Task: estimate the PBEsol result for InScN2 (space group P-4m2).
Answer: direction-averaged n(0) 2.622